Simulation summary

| compound | symmetry | case | theory | mean outward shift of the defect site's first shell of neighbours [Å] | largest shift of a host atom [Å] |
|---|---|---|---|---|---|
| WMo7 | R-3m | neutral molybdenum-site vacancy (V_Mo) (site 1 of 3), periodic cell with 32 atoms | DFT (r2SCAN) | -0.010 | 0.031 |